Calculated properties

Calculations on (1,3-cyclohexadiene)(p-cymene)ruthenium adsorbed on methylated amorphous SiO2 (a model of SiOCH), with 2.8 Si-CH3 and 1.4 OH per nm² (1.45 nm² cell) with HSE06-D3(BJ)//r2SCAN+rVV10 (remark: not checked against measurements; one patch of a glass that a learned potential made; the slab may have a lower form) yield a ΔE_ads for the molecularly adsorbed state (negative = stable) of -1.02 eV.

With r2SCAN+rVV10, we obtain for MoO2Cl2 adsorbed on a full inhibitor layer of butanethiol (bound by BuSH → C4H9S* + ½ H2; 5.7 per nm²) on bare Ru(0001) slab (1.57 nm² cell) (remark: not checked against measurements; it binds more strongly between the inhibitors) a ΔE_ads for the molecularly adsorbed state (negative = stable) of -0.64 eV.

With rev-vdW-DF2//r2SCAN+rVV10, we obtain for AlCl3 adsorbed on a full inhibitor layer of (dimethylamino)trimethylsilane (bound by SiMe3(NMe2) → SiC5H14N* + ½ H2; 2.0 per nm²) on bare W(110) (1.48 nm² cell) (remark: not checked against measurements) a ΔE_ads for the molecularly adsorbed state (negative = stable) of -1.26 eV.

Calculations on tetraisopropoxohafnium adsorbed on β-Si3N4(0001) with 6.0 × 10¹⁴ cm⁻² OH and 6.0 × 10¹⁴ cm⁻² NH (1.50 nm² cell) with ωB97M-V//r2SCAN+rVV10 (remark: not checked against measurements; the slab has a lower form) yield a ΔE_ads for the molecularly adsorbed state (negative = stable) of -1.81 eV.